Compound & System & Theory & Remark & Fermi-referenced Ir 4f7/2 XPS binding energy calibrated to a single measured peak [eV] & Ir 4f7/2 CLS relative to the substrate component [eV] & Initial-state contribution to the Ir 4f7/2 core-level shift relative to the substrate peak [eV] & ΔBE_final(Ir 4f7/2) vs. substrate peak [eV] \\
\hline
bare Ir(111) & surface Ir atom (bonded to 9 Ir, and to N of the adsorbate; 0.1 Å above the adsorbate-free surface's top heavy atom; one of 2 alike) beside the adsorbed product of the step SiMe3* → SiMe2* + Me* (earlier: SiMe3(NMe2) dissociates at its bond to NMe2), coverage 0.98 per nm² & r2SCAN ΔSCF on r2SCAN+rVV10 geometries & its lab check passed, but had no case like this; the product may have lower forms & 60.58 & -0.23 & -0.30 & 0.07 \\